First-principles data

When ordered Ge0.875Si0.125 (Amm2, no. 38) is calculated with HSE06@PBE, the calculated maximum bandgap in the neighbourhood of the Fermi energy is 0.706 eV and the calculated ε(lowest unoccupied) − ε(highest occupied) is 0.706 eV. We ran DFT-LDA on N incorporated on the O sublattice (N_O) (2-fold site) in wolframite-type ZnWO4 (substitution level 1/16) and found that its calculated maximum bandgap in the neighbourhood of the Fermi energy is 2.052 eV and its calculated ε(lowest unoccupied) − ε(highest occupied) is 0.149 eV.